Calculated properties

We ran DFT (r2SCAN) on V2O3 (C2/c) and found that its ρ is 5.03 g/cm³, its decomposition energy ΔEd (compound minus competing phases) is -38 meV atom⁻¹, its cohesive energy Ec is 6.23 eV atom⁻¹ and its N(EF) is 0.45 per eV per atom. As measured, it has a cohesive energy of 6.1761 eV per atom (monoclinic, 0 K). As measured, V2O3 (corundum, R-3c) has a density of 4.87 g/cm³ (given as specific gravity).